DFT results

- silver aluminium sulfide (AgAlS₂) (space group R-3m, No. 166): r2SCAN shear modulus 22.4 GPa, E-modulus 61.4 GPa, Poisson ratio 0.37, density ρ 4.20 g cm⁻³, bulk modulus B 72.9 GPa, elastic anisotropy index Aᵁ 22; vs lab value: AgAlS2 (chalcopyrite, I-42d): density 3.94 g/cm³
- V4ReRu (space group P4/mmm): r2SCAN minimum V–V interatomic distance 2.58 Å, dNN(V–Ru) 2.59 Å, dNN(V–Re) 2.60 Å
- VCs₃F₆ (space group R-3m, No. 166): r2SCAN+U dNN(V–F) 1.95 Å, dNN(Cs–F) 2.89 Å
- Zn₆Ir₂Mg (space group R-3m, No. 166): r2SCAN average volume of magnesium atoms by Bader partitioning 5.3 Å^3, average volume of iridium atoms by Bader partitioning 21.2 Å^3, average volume of zinc atoms by Bader partitioning 13.0 Å^3
- Ga₂ZnMgLa (space group I-4m2, No. 119): r2SCAN ΔEf -0.55 eV/atom
- PaCu₂K₂S₄ (space group C2/m, No. 12): r2SCAN n-type DOS effective mass 2.8 m_0, conduction-band effective DOS at 300 K 1.2e+20 cm^-3, separation between the lowest conduction band and the next one of the same spin 0.07 eV, effective hole mass 0.70 m_0, hole density-of-states effective mass 1.5 m_0, effective density of states for holes at T = 300 K 4.6e+19 cm^-3
- BaCaPdGa (space group R3m): r2SCAN+rVV10 (remark: metallic, and in good metals electrons carry most of the heat) κe at 300 K (Wiedemann–Franz, r2SCAN) 10 W/mK, bulk/shear modulus ratio 4.57, longitudinal sound velocity 2.58 km s⁻¹, S-wave velocity VS 1.06 km s⁻¹, Debye velocity 1.20 km s⁻¹, Debye temp. 112 K, theoretical minimum κL 0.26 W/mK
- AgCo₆La₁₂ (space group Im-3, No. 204): r2SCAN N(EF) 0.90 per eV per atom